DFT results

| Crystal | Space group | Functional | Remark | Formation energy from the elements [eV atom⁻¹] |
|---|---|---|---|---|
| Mo4S6TeSe | P1 | DFT-LDA | doubtful: it includes the strain energy of another functional's geometry | -0.9 |
| Cs2Na2HfTe4 | C222 | DFT (PBEsol) | - | -0.9 |
| Rh3Cu2 | R-3m | DFT (PBEsol) | - | 0.0 |
| GePb5C2 | Pm | BEEF-vdW | doubtful: it includes the strain energy of another functional's geometry | 0.6 |
| Ba2SnTiO6 | Fm-3m | DFT (PBEsol) | - | -2.8 |
| PbSi6C3Ge4 | Cm | DFT (r2SCAN) | doubtful: it includes the strain energy of another functional's geometry | 0.2 |
| Ti6GaSi | P-6m2 | DFT (r2SCAN) | - | -0.4 |
| TaSi | Cmmm | DFT (r2SCAN) | - | -0.2 |
| Ca4AgAu2Bi | R-3m | SOGGA11 | doubtful: it includes the strain energy of another functional's geometry | -0.6 |
| Rh4Zn3As | I4/mmm | optB88-vdW | doubtful: it includes the strain energy of another functional's geometry | -0.4 |
| Mg2CoAl | P6_3/mmc | PET-OMat-S (machine-learned potential) | - | -0.1 |
| Pb3Hg2Se5 | R-3m | LAK | doubtful: it includes the strain energy of another functional's geometry | -0.3 |
| stannite Ag2ZnSiSe4 | - | DFT (r2SCAN) | - | -0.4 |
| RhPtAg2Al4 | P4mm | DFT-LDA | doubtful: it includes the strain energy of another functional's geometry | -0.5 |
| Sr2GeF8 | C2/m | WC | doubtful: it includes the strain energy of another functional's geometry | -3.5 |
| MnCu2Ga | F-43m | MACE-MPA-0 (machine-learned potential) | - | 0.0 |
| CoCu7 | P-6m2 | DFT (r2SCAN) | - | 0.3 |
| MoPt3Se8 | C2/m | r²SCAN+rVV10 | - | -0.4 |
| PdV2S6 | C2/m | rev-vdW-DF2 | - | -0.8 |
| YScCTe | P6_3mc | PET-OMAD-S (machine-learned potential) | - | -0.9 |
| Sn3GeSi10 | R3m | DFT (r2SCAN) | - | 0.1 |
| Ga6AsBi5 | R3 | DFT (r2SCAN) | - | -0.1 |
| Ba6NiAg | P-31c | DFT (PBEsol) | - | 0.0 |
| La2Se2HF | P-6m2 | DFT (PBEsol) | - | -2.3 |